First-principles data

When CH2CHCCH2(ads) → CH2CCHCH(ads) + H(ads) on the Ir(111) surface is calculated with harmonic transition-state theory on rev-vdW-DF2 (remark: this method missed its lab check on barriers), the lg(k_fwd/s⁻¹) at 200 °C is 7.4, the lg(k_fwd/s⁻¹) at 300 °C is 8.4, the lg(k_fwd/s⁻¹) at 400 °C is 9.1 and the log10 of the backward rate constant in site⁻¹ s⁻¹ at 300 °C and unit coverages is 7.5. When the elementary step cyclo[CH(O)CH2CH2CHCHCH]* → 1,3-CHD* + O* over Ru(0001) (chd: 1,3-cyclohexadiene) is calculated with harmonic transition-state theory on r²SCAN+rVV10//rev-vdW-DF2 (remark: the same calculation in rev-vdW-DF2 missed its lab check on barriers), the lg(k_fwd/s⁻¹) at 200 °C is 6.4, the lg(k_fwd/s⁻¹) at 300 °C is 7.7, the lg(k_fwd/s⁻¹) at 400 °C is 8.6 and the log10 of the backward rate constant in site⁻¹ s⁻¹ at 300 °C and unit coverages is -1.8. We ran harmonic transition-state theory on r²SCAN+rVV10//rev-vdW-DF2 on the TiSi2(131) surface step SiClF(ad) → SiF(ad) + Cl(ad) (Strukturbericht C54, Si/Ti-terminated, cell edges a < b < c) (remark: the same calculation in rev-vdW-DF2 missed its lab check on barriers; no saddle was found on the path) and found that its lg(k_fwd/s⁻¹) at 200 °C is 13.0, its lg(k_fwd/s⁻¹) at 300 °C is 13.1, its lg(k_fwd/s⁻¹) at 400 °C is 13.1 and its log10 of the backward rate constant in site⁻¹ s⁻¹ at 300 °C and unit coverages is 9.1. We ran harmonic transition-state theory on rev-vdW-DF2 on the reaction CH2NH2* → CH2* + NH2* on Si-terminated hexagonal MoSi2(10-11) (remark: this method missed its lab check on barriers; the surface itself rearranges) and found that its lg(k_fwd/s⁻¹) at 200 °C is 2.2, its lg(k_fwd/s⁻¹) at 300 °C is 4.3 and its lg(k_fwd/s⁻¹) at 400 °C is 5.7.